Simulation summary

According to r²SCAN, an O atom (neighbours Ga at 1.87 Å (which has 4 O), Zn at 1.97 Å (4 O), Zn at 2.04 Å (4 O), Zn at 2.16 Å (3 O); 2.62 Å from the defect) at an O vacancy holding two H (charge 0; as two H on metals; the missing O was bonded to 3 In and 1 Zn; nearest metals In at 1.8 Å, Zn at 2.0 Å, In at 2.2 Å, In at 2.6 Å and Ga at 3.5 Å) in InGaZnO4 in the amorphous state (remark: such values missed their lab check; a learned potential made the glass; includes a lasting rearrangement of the glass) has a ¹⁷O quadrupole coupling constant (C_Q) of -3.07 MHz and an asymmetry parameter of the nuclear quadrupole interaction of 0.80.

At the optB88-vdW//rev-vdW-DF2 level, the reaction Ta(NH3)Br5* → Ta(HBr)(NH2)Br4* on N-terminated ε-TaN(10-11) (remark: this method puts whole depositions too far uphill) shows a ΔE_rxn (species adsorbed separately) of 0.92 eV.

According to rev-vdW-DF2//r2SCAN+rVV10, the reaction NH2(surface) + HF(g) → F(surface) + NH3(g) on AlN(10-10), with one NH2 on each top Al and one H on each top N, after replacing 2.2 NH2 per nm² by F (0.93 nm² cell) (remark: not checked against measurements) has a cumulative average reaction energy up to this coverage, starting from zero of -1.38 eV and a mean energy change of the reaction on going from 1.1 nm⁻² to this coverage of -1.40 eV.

At the r2SCAN+rVV10//rev-vdW-DF2 level, the surface reaction SiCl(CH3)2_ads → Si(CH3)2_ads + Cl_ads on single-crystal W(110) (remark: the same calculation in rev-vdW-DF2 missed its lab check) shows a reaction barrier measured from the adsorbed reactant of 0.04 eV.

According to transition-state theory on rev-vdW-DF2//r2SCAN+rVV10, the reaction O-H* + AlMe2(OiPr) → O-AlMe(OiPr)* + CH4 (AlMe2(OiPr) = isopropoxodimethylaluminium) at a full inhibitor layer of bis(dimethylamino)dimethylsilane (bound by SiMe2(NMe2)2 + H* → SiC4H12N* + C2H7N; 1.8 per nm²) on OH-terminated amorphous Al2O3 (7.2 OH nm⁻²) (1.11 nm² cell, gas at 10 Pa) (remark: not checked against measurements; one patch of a glass that a learned potential made; the slab has a lower form; with estimated vibrations) has a log10 of the site-normalized net reaction rate in s⁻¹ at 150 °C, with competing channels neglected of 1.6, a log10 of the site-normalized net reaction rate in s⁻¹ at 250 °C, with competing channels neglected of 2.6 and a log10 of the site-normalized net reaction rate in s⁻¹ at 350 °C, with competing channels neglected of 1.6.

According to TASK on r2SCAN geometries, beta-Ga2O3 (C2/m) containing 3.2×10²¹ niobium atoms per cubic centimeter in place of 8.33% of its gallium atoms (periodic array of neutral dopants, site beside 6 O, at the undoped r2SCAN lattice, site symmetry m, no spin-orbit coupling) (remark: not checked against measurements; dopant states pin the Fermi level, so the carrier count is an estimate) has a dopant-induced energy shift of the lowest level arising from conduction-band-edge splitting in the majority-spin channel of -0.319 eV, a spectral weight of the lowest-energy component of the split conduction band edge Ec for majority-spin electrons of 8 %, a 2nd-lowest majority-spin CBM sublevel shift (doped minus undoped) of 0.210 eV and a spectral weight of the second-lowest level into which the conduction band edge splits (majority spin) of 84 %.

According to LDA, an antiparallel bilayer of SnSe2 sliding from AbC AcB to AbC BaC stacking (at +2% biaxial strain, sites lettered from the bottom, anions in capitals) (remark: not checked against measurements) has an a (fixed at the monolayer value for the given strain) of 3.847 Å, a change in electrostatic potential difference across the slab (vacuum above minus vacuum below) of -99.4 mV, a switchable 2D sheet polarization (half the size of the change in dipole per area normal to the plane) of 0.440 pC/m, an energy barrier for interlayer sliding of 39.13 meV per unit cell, an interlayer slip barrier per unit interface area of 3.053 meV/Å^2 and a τ_max for interlayer sliding of 701 MPa.

According to LAK + Boltzmann transport with a constant mean free path, Sr3Sn5 in #63 (r2SCAN structure, axes b < a < c) (remark: the same calculation in r2SCAN missed its lab check) has an ordinary Hall effect (OHE) coefficient in a weak a-axis magnetic field at 295 K (negative for electrons) of 3.25 ×10⁻¹⁰ m³/C, an initial slope dρ_H/dB of the ordinary Hall resistivity for B ∥ b at 295 K (negative if electron-like) of 1.50 ×10⁻¹⁰ m³/C, a low-field ordinary RH (295 K, H ∥ c) of 0.172 ×10⁻¹⁰ m³/C and an ordinary Hall coefficient R0 in the weak-field limit at 295 K, averaged over directions (negative for electron-like carriers) of 1.64 ×10⁻¹⁰ m³/C.

At the r2SCAN+rVV10 level, multilayer MoSe2 with 5 layers in AbA–BcB–AbA–BcB–AbA registry (sites lettered from the bottom, anions in capitals) shows an a (constrained to the monolayer lattice constant aML) of 3.302 Å, a potential step (top vacuum minus bottom vacuum) of 0.0 mV and an out-of-plane 2D polarisation (positive upwards) of 0.000 pC/m.

According to optB88-vdW//rev-vdW-DF2, the loss of one H atom from adsorbed CH3O to the Co/Si-terminated CoSi(100) surface, leaving HCHO* and H* (remark: not checked against measurements) has a ΔE_rxn (species adsorbed separately) of 0.59 eV.

According to PBEsol, AlN (wurtzite), Lu content 16.7% of cation sites (stress-free, one quasi-random Al40Lu8N48 cell, single domain) (remark: not checked against measurements) has a 33 component of the piezoelectric stress tensor e of 1.93 C m⁻², a 31 component of the piezoelectric stress tensor e of -0.72 C m⁻², a 15 component of the piezoelectric stress tensor e of -0.33 C m⁻² and a substrate-clamped piezoelectric coefficient (e31,f) of -1.59 C m⁻².

At the r2SCAN+rVV10 level, a Pca2_1 Hf0.5Zr0.5O2 (101) slab in vacuum (4 cation layers) (polar axis c, Hf and Zr in alternate planes, with 3 H2O taken up on each face and 1 × (H⁺ taken off on the positive face and H⁺ added on the negative face) per 37 Å² cell) (remark: not checked against measurements) shows a relaxation of the metal-layer spacing d_1,2 compared with the bulk crystal (first layer on the positive side of the polarization) of -7.4 %, a relaxation of the metal-layer spacing d_2,3 compared with the bulk crystal (first layer on the positive side of the polarization) of 3.4 % and a relaxation of the metal-layer spacing d_3,4 compared with the bulk crystal (first layer on the positive side of the polarization) of -1.7 %.

According to G0W0@PBEsol on r2SCAN+rVV10 geometries, MgO in Fm-3m (remark: not checked against measurements) has a theoretical energy band gap of 7.80 eV. In experiments on MgO (Fm-3m), the band gap is 7.8 eV (rock-salt, approximate).

At the r2SCAN+rVV10 level, antipolar orthorhombic Pbca ZrO2 with a strontium cation fraction of 3.12% and a compensating oxygen-vacancy concentration of 1.56% of O sites (clamped to the polar phase's (111) plane at -2% biaxial strain, in its own lowest orientation, one quasi-random Zr31SrO63 cell) shows an effective coordination number (ECN) of Sr of 6.1, a d_mean(Sr), bond length of 2.441 Å, an effective coordination number (ECN) of Zr of 6.7, a d_mean(Zr), bond length of 2.133 Å, an effective coordination number (ECN) of O of 3.4 and a d_mean(O), bond length of 2.134 Å.

At the ωB97M-V//ωB97X-D3(BJ) level, the electron-induced loss of a singly charged fluorine cation from gas-phase VOF2 leaving neutral VOF and 2 free electrons (remark: not checked against measurements) shows an Eth (thermochemical, 0 K) of 22.88 eV.

According to ωB97M-V/C-PCM//B3LYP-D4, the aqueous-phase scission of the Si-C linkage by F⁻ in the SiF3-CH3 cluster representing a low-κ organosilicate dielectric (1 further explicit water, etchant at 1 mol/L, associative path) (remark: this method missed its lab check; the change with temperature is unreliable; with so few waters the separated reactants lie too high, so the etchant seems too reactive) has a log₁₀(k_TST/s⁻¹) per bond (80 °C, [etchant] = 1 M) of -6.6.

At the BEEF-vdW on rev-vdW-DF2 geometries level, an ordered monolayer of the carboxylic acid C13H10O2 (R-COOH → RCOO* + H*, R = biphenyl-4-yl, H* on a surface anion) on clean anatase TiO2(101) surface (3.45 molecules per nm², 2 per cell) (remark: this kind of calculation missed its lab check; such changes were mostly too negative; protons moved, so the layer isn't quite the equation's product) shows a work function change upon coating (vacuum level shift, no band bending) of -1.76 eV.

According to PBE0-D3(BJ)//ωB97X-D3(BJ), the reaction TaOF(g) → TaF(g) + O(g) (remark: not checked against measurements) has a 0 K bond dissociation energy of 7.82 eV.

According to r2SCAN on r2SCAN+rVV10 geometries, a C atom (in C8H19N2OW; bonded to N and 3 C; one of 2 alike) of the adsorbed product of the step O-W(NtBu)2(NMe2)* + H2O → O-W(NtBu)2(OH)* + HNMe2 (earlier: W(NtBu)2(NMe2)2 binds at O-H and loses NMe2 as HNMe2) on α-cristobalite SiO2(101) with 4.9 single silanols per nm² (coverage 0.61 per nm²) (remark: the product may have lower forms) has a ground-state QTAIM charge of C of 0.45 e, a QTAIM charge of C in the presence of the core hole, including the hole's charge of -0.67 e and a Bader electrons gained by the adsorbate upon core-hole creation (overestimates the charge transfer) of 0.10.

At the a collision-limit estimate on r2SCAN-D4//PBE0-D3(BJ) level, the gas-phase reaction [CuH]2 → 2 CuH (remark: not checked against measurements) shows a log10 of the upper limit to the high-pressure-limit rate constant (s⁻¹) at 200 °C of -0.7, a log10 of the upper limit to the high-pressure-limit rate constant (s⁻¹) at 300 °C of 2.1 and a log10 of the upper limit to the high-pressure-limit rate constant (s⁻¹) at 400 °C of 4.0.

At the r2SCAN+rVV10 level, an adsorbed Mn monomer on the clean (001) surface of beta-Mo2N (remark: this method missed its lab check on metal adatoms; the slab's magnetism may be an artefact) shows an Eb of the adatom relative to the free atom (negative = bound) of -2.849 eV.

According to r2SCAN+rVV10, layered hexagonal AlN (constrained planar) with 50% of the cations replaced by Sc in complete columns along the c axis (stress-free, Al24Sc24N48 cell) has a cell volume divided by the number of cation sites of 23.06 Å³ and a c/a of 1.256.

At the r2SCAN+rVV10 level, monoclinic (P21/c) Hf0.5Zr0.5O2 with Nb on 12.5% of cation sites and N on 6.25% of anion sites (stress-free, one quasi-random Hf14Zr14Nb4O60N4 cell) shows an average Born effective charge of Nb of 6.06 e, an average Born effective charge of Hf of 5.27 e, an average Born effective charge of Zr of 5.33 e, an average Born effective charge of O of -2.66 e and an average Born effective charge of N of -3.19 e.

According to LDA on r2SCAN geometries, 1/2[1-10](111) slip in Pd in #225 (remark: not checked against measurements) has an unstable stacking energy, atoms relaxed laterally as well as along the fault normal of 270 mJ/m².

According to ωB97M-V//ωB97X-D3(BJ), the gas-phase dissociative electron attachment e⁻ + NFCl2 → NFCl + Cl⁻ (remark: not checked against measurements) has an Eth (thermochemical, 0 K) of -2.07 eV.

According to PBEsol ΔSCF on r2SCAN+rVV10 geometries, an O atom (in OH; bonded to H, and to Ti of the surface; donating an H bond to O) of reacted MeSO3H (split into CH3O2S (on Ti) and OH (on Ti)) on bare TiN(100) (coverage 0.86 per nm²) (remark: not checked against measurements; other products may be lower) has a core-level O 1s binding-energy shift (relative to O bonded to H and S in gaseous MeSO3H, after adding the adsorbate-free surface's work function) of -6.54 eV.

According to scalar-relativistic r2SCAN, the chromium–lead neutral-atom pair in isolation (lowest electronic state found, spin-unrestricted) has a ⟨S²⟩ at 1.3 Å of 6.45, a ⟨S²⟩ at 1.4 Å of 6.32, a ⟨S²⟩ at 1.5 Å of 6.66, a ⟨S²⟩ at 1.6 Å of 6.64, a ⟨S²⟩ at 1.8 Å of 6.77 and a ⟨S²⟩ at 2 Å of 7.02.

At the r2SCAN+rVV10 level, perovskite KNbO3 ((001) film at -3% biaxial strain, space group P4mm) (remark: not checked against measurements) shows an ECN of Nb of 5.1, a maximum deviation of niobium from its ideal crystallographic position of 0.25 Å and a maximum deviation of oxygen from its ideal crystallographic position of 0.01 Å.

At the r²SCAN level, polar orthorhombic (Pca21) Hf0.5Zr0.5O2 with In on 6.25% of the cation sites and Ta on 6.25% of the cation sites (stress-free, one quasi-random Hf14Zr14In2Ta2O64 cell, uniform polarization reversal through the tetragonal structure) (remark: the same calculation in r2SCAN+rVV10 missed its lab check; real films switch at far lower fields) shows a homogeneous-switching coercive field from the path's steepest slope, forward of 12.4 MV/cm and an ideal coercive field from the steepest point of the switching energy profile, backward of 13.8 MV/cm.

At the ωB97M-V//ωB97X-D3(BJ) level, gaseous Ru(OMe) (name: methoxoruthenium) (remark: not checked against measurements) shows a vertical IP of 7.49 eV and an adiabatic ionization potential of 7.31 eV.

According to r2SCAN+rVV10, Sc-doped polar orthorhombic Hf0.5Zr0.5O2 (Pca2₁) with Sc on 6.25% of cation sites and charge-compensating vacancies on 1.56% of O sites ((001) film at -1% biaxial strain, one quasi-random Hf15Zr15Sc2O63 cell) (remark: not checked against measurements) has a one third of the trace of the static dielectric tensor at fixed strain of 21.9, a static dielectric constant normal to the film at fixed strain of 23.9, a ⟨ε∞⟩ of 4.85, a κ along the long axis a (static, fixed strain) of 19.1, a static relative permittivity εr along the b axis at constant strain of 22.7 and a static relative permittivity εr along the polar c-axis at constant strain of 23.9.

At the r2SCAN+rVV10 level, the reaction Zr(OCH3)* + F* + Si(CH3)3(OCH3)(g) → Zr(OCH3)2* + SiF(CH3)3(g) at a top Zr atom (originally bonded to 6 F) on β-ZrF4(-111) surface (1.80 nm² cell) (remark: not checked against measurements) shows a ligand uptake energy (negative = exothermic) of -0.25 eV.